Formula	Case	Functional	Remark	Result
hydroxylated (-111) face of monoclinic-phase HfO2 with singly coordinated OH at 2.3 nm⁻² and bridging OH at 2.3 nm⁻²	band of the O-H stretch of OH bonded to Hf (one mode per cell) at the reacting site before the step O-H* + ZnEt2 → O-ZnEt* + C2H6, A_cell = 1.3 nm²	rev-vdW-DF2	not checked against measurements	infrared band strength per cell for out-of-plane polarisation 12 km/mol
wurtzite Al0.833Sc0.167N, 180° domain wall, (11-20) wall plane	armchair inversion domain wall, one random 240-site supercell	LDA on r2SCAN+rVV10 geometries	not checked against measurements	domain wall energy 259 mJ/m²; average activation energy per unit wall area for moving a flat domain wall by one step 236 mJ/m²
amorphous phase of In-Ga-Zn-O with 2:1:2 cation stoichiometry	Zn atom (bonded to 4 O; 3.90 Å from the defect) at an O vacancy (charge 0; the missing O was bonded to 3 In and 1 Ga; nearest metals Ga at 1.6 Å, In at 1.9 Å, In at 2.4 Å, In at 2.4 Å and Ga at 3.5 Å)	r2SCAN	such values missed their lab check; a learned potential made the glass	nuclear quadrupole coupling constant C_Q of ⁶⁷Zn -27.6 MHz; quadrupole asymmetry parameter η 0.54
clean a-InGaZnO4 slab	C atom (bonded to O and 2 C, and to O of the surface) of intact adsorbed hexafluoroacetylacetone (enol), at a coverage of 0.86/nm²	r2SCAN on r2SCAN+rVV10 geometries	one small patch, and a learned potential made the glass; at best metastable, as a reacted form is lower; a bond of the surface opens	Bader effective charge of carbon in the ground state 1.08 e; Bader charge of C with the core hole (hole charge included) -0.02 e; number of electrons gained by the adsorbate on core-hole formation from Bader analysis, which overestimates the charge transfer 0.72